tetragonal SnTe₃ in P4/mmm by r²SCAN+rVV10 => formation energy -0.09 eV per atom
(401)-oriented monoclinic Bi₁₀Mo₃O₂₄ surface in C2 by DFT (r2SCAN) => surface energy 0.54 J/m²